HSE06 run on ZnAlPSe [Pmm2, orthorhombic] finished: hole Fermi surface complexity factor (HSE06) = 2.8, smallest eigenvalue of the HSE06 hole effective mass tensor = 0.21 m_e, maximum effective mass of holes over all directions with the HSE06 hybrid functional = 7.71 m_e, smallest HSE06 direct gap between the top two valence bands near the band edge = 0.15 eV, assured hole complexity factor calculated with the HSE06 hybrid functional = 2.8, assured m*_DOS,h (HSE06) = 0.94 m_e
HSE06 run on chalcopyrite ZnSnAs₂ [I4̄2d, tetragonal] finished: hole Fermi surface complexity factor (HSE06) = 1.7, smallest eigenvalue of the HSE06 hole effective mass tensor = 0.37 m_e, maximum effective mass of holes over all directions with the HSE06 hybrid functional = 0.37 m_e, smallest HSE06 direct gap between the top two valence bands near the band edge = 0.01 eV, assured hole complexity factor calculated with the HSE06 hybrid functional = 1.7, assured m*_DOS,h (HSE06) = 0.53 m_e
HSE06 run on In2S3 [R-3c] finished: hole Fermi surface complexity factor (HSE06) = 6.3, smallest eigenvalue of the HSE06 hole effective mass tensor = 0.86 m_e, maximum effective mass of holes over all directions with the HSE06 hybrid functional = 1.04 m_e, smallest HSE06 direct gap between the top two valence bands near the band edge = 0.04 eV, assured hole complexity factor calculated with the HSE06 hybrid functional = 6.3, assured m*_DOS,h (HSE06) = 3.09 m_e
HSE06 run on gallium aluminum nitride (GaAl₃N₄) [Pm, monoclinic] finished: hole Fermi surface complexity factor (HSE06) = 1.7, smallest eigenvalue of the HSE06 hole effective mass tensor = 1.45 m_e, maximum effective mass of holes over all directions with the HSE06 hybrid functional = 3.18 m_e, smallest HSE06 direct gap between the top two valence bands near the band edge = 0.01 eV, assured hole complexity factor calculated with the HSE06 hybrid functional = 1.7, assured m*_DOS,h (HSE06) = 2.50 m_e
HSE06 run on Rb₃BP₂ [C2/c, monoclinic] finished: hole Fermi surface complexity factor (HSE06) = 1.4, smallest eigenvalue of the HSE06 hole effective mass tensor = 2.11 m_e, maximum effective mass of holes over all directions with the HSE06 hybrid functional = 3.73 m_e, smallest HSE06 direct gap between the top two valence bands near the band edge = 0.03 eV, assured hole complexity factor calculated with the HSE06 hybrid functional = 1.2, assured m*_DOS,h (HSE06) = 2.86 m_e
HSE06 run on Cu3VSe2S2 [Cmm2] finished: hole Fermi surface complexity factor (HSE06) = 0.9, smallest eigenvalue of the HSE06 hole effective mass tensor = 0.64 m_e, maximum effective mass of holes over all directions with the HSE06 hybrid functional = 0.81 m_e, smallest HSE06 direct gap between the top two valence bands near the band edge = 0.07 eV, assured hole complexity factor calculated with the HSE06 hybrid functional = 0.9, assured m*_DOS,h (HSE06) = 0.69 m_e
HSE06 run on CdIn₄As₄Se [R3m, rhombohedral] finished: hole Fermi surface complexity factor (HSE06) = 1.6, smallest eigenvalue of the HSE06 hole effective mass tensor = 0.20 m_e, maximum effective mass of holes over all directions with the HSE06 hybrid functional = 9.18 m_e, smallest HSE06 direct gap between the top two valence bands near the band edge = 0.14 eV, assured hole complexity factor calculated with the HSE06 hybrid functional = 1.6, assured m*_DOS,h (HSE06) = 0.41 m_e
HSE06 run on RbSb₅S₈ [Cm, monoclinic] finished: hole Fermi surface complexity factor (HSE06) = 4.2, smallest eigenvalue of the HSE06 hole effective mass tensor = 0.71 m_e, maximum effective mass of holes over all directions with the HSE06 hybrid functional = 7.54 m_e, smallest HSE06 direct gap between the top two valence bands near the band edge = 0.11 eV, assured hole complexity factor calculated with the HSE06 hybrid functional = 2.9, assured m*_DOS,h (HSE06) = 2.24 m_e
HSE06 run on calcium cadmium oxide (CaCd₃O₄) [Cmmm, orthorhombic] finished: hole Fermi surface complexity factor (HSE06) = 5.0, smallest eigenvalue of the HSE06 hole effective mass tensor = 0.45 m_e, maximum effective mass of holes over all directions with the HSE06 hybrid functional = 1.46 m_e, smallest HSE06 direct gap between the top two valence bands near the band edge = 0.10 eV, assured hole complexity factor calculated with the HSE06 hybrid functional = 2.1, assured m*_DOS,h (HSE06) = 1.34 m_e
HSE06 run on chalcopyrite AgAlTe₂ finished: hole Fermi surface complexity factor (HSE06) = 0.9, smallest eigenvalue of the HSE06 hole effective mass tensor = 0.38 m_e, maximum effective mass of holes over all directions with the HSE06 hybrid functional = 0.65 m_e, smallest HSE06 direct gap between the top two valence bands near the band edge = 0.09 eV, assured hole complexity factor calculated with the HSE06 hybrid functional = 0.9, assured m*_DOS,h (HSE06) = 0.49 m_e
HSE06 run on strontium cobalt ruthenium oxide (SrCoRuO₅) [C2/c, monoclinic] (remark: without spin-orbit coupling) finished: hole Fermi surface complexity factor (HSE06) = 2.4, smallest eigenvalue of the HSE06 hole effective mass tensor = 0.76 m_e, maximum effective mass of holes over all directions with the HSE06 hybrid functional = 44.67 m_e, smallest HSE06 direct gap between the top two valence bands near the band edge = 0.15 eV, assured hole complexity factor calculated with the HSE06 hybrid functional = 1.3, assured m*_DOS,h (HSE06) = 2.26 m_e
HSE06 run on barium zinc arsenide (Ba₂ZnAs₂) [Ibam, orthorhombic] finished: hole Fermi surface complexity factor (HSE06) = 3.4, smallest eigenvalue of the HSE06 hole effective mass tensor = 0.39 m_e, maximum effective mass of holes over all directions with the HSE06 hybrid functional = 2.21 m_e, smallest HSE06 direct gap between the top two valence bands near the band edge = 0.04 eV, assured hole complexity factor calculated with the HSE06 hybrid functional = 2.8, assured m*_DOS,h (HSE06) = 1.38 m_e